Calculated properties

TiFeB (space group Pnma)
functional: DFT-PBEsol
cell volume per atom: 10.2 Å³ per atom